[r2SCAN (on a learned potential's structures, which DFT didn't relax again where its forces were small, with any size correction from that potential's own relaxations)] Na₂CdS₂ (Pbcn, no. 60), ion: Na, by: vacancy, directions: 1: Na vacancy migration barrier = 0.03 eV